## Lu2BeO4 (space group P21/m)
r2SCAN results
crystal density: 8.12 g cm⁻³
atomization energy per atom: 6.95 eV per atom

## K1 O3 Ru1 (space group R3̄c)
r2SCAN results
crystal density: 4.30 g cm⁻³
formation energy with respect to competing phases: 13 meV atom⁻¹
atomization energy per atom: 4.53 eV per atom

## Ga2 Mn5 O12 Pt1 (space group Immm)
r2SCAN results
crystal density: 6.73 g cm⁻³
atomization energy per atom: 4.82 eV per atom
density of states at the Fermi energy: 0.13 per eV per atom

## In1 Pt1 Y1 (space group P6̄2m), spin-unpolarized
r2SCAN results
crystal density: 10.18 g cm⁻³
atomization energy per atom: 5.19 eV per atom
density of states at the Fermi energy: 0.82 per eV per atom

## antiperovskite Nd₃PbN (space group Pm3̄m)
PBE results
crystal density: 8.47 g cm⁻³
formation energy with respect to competing phases: -35 meV atom⁻¹
density of states at the Fermi energy: 0.59 per eV per atom

## Br3 H2 N1 P1 (space group P1)
r2SCAN+D4 results
crystal density: 3.22 g cm⁻³

## Mg9 Tb1 (space group R3̄m), spin-unpolarized
PBE results
crystal density: 2.61 g cm⁻³
density of states at the Fermi energy: 0.61 per eV per atom

## BaTiGe3O9 (space group P-6c2)
r2SCAN+rVV10 results
crystal density: 4.46 g cm⁻³
formation energy with respect to competing phases: 33 meV atom⁻¹
atomization energy per atom: 5.65 eV per atom